Calculated properties

vdW-DF2 gives Sc incorporated on the Zr sublattice in Hf2ZrC3 (P-1) (1 of 4 replaced) a density of states within about 0.4 eV of the Fermi level of 0.185 states/eV per atom.

r²SCAN gives a (100)-oriented surface of CuGaAl (P4/nmm) (4.1-Å-thick slab) a surface energy of 1.19 J/m².

HSE predicts that CaHf4Zn5 (P4/mmm) (remark: doubtful: it includes the strain energy of another functional's geometry) has a formation energy of -0.16 eV per atom.

HSE gives a neutral H vacancy defect in CsHSe (R3m) (36 atoms per supercell) a mean outward shift of the defect site's first shell of neighbours of 0.009 Å and a largest shift of a host atom of 0.032 Å.